Simulation summary

Within DFT (r2SCAN), cleavage fracture on (112̄0) planes in Ru (space group P6₃/mmc) (interlayer spacing 1.35 Å at the cleavage plane) (remark: r2SCAN probably overstates the clean faces' magnetism) is found to have a traction (at a rigid opening of 1.4 Å) of 25.3 GPa, a traction (at a rigid opening of 1.9 Å) of 15.2 GPa, a traction (at a rigid opening of 2.6 Å) of 7.23 GPa and a traction (at a rigid opening of 3.6 Å) of 2.20 GPa. Within ωB97M-V//PBE0-D3(BJ), the gas-phase reaction SnH3(OH) → SnH2 + H2O (remark: not checked against measurements) is found to have a reaction enthalpy at 298 K of 89.6 kJ/mol, a Gibbs energy of reaction at 298 K and 1 bar of 51 kJ/mol, a Gibbs energy of reaction at 500 K and 1 bar of 24 kJ/mol and a Gibbs energy of reaction at 700 K and 1 bar of -2 kJ/mol.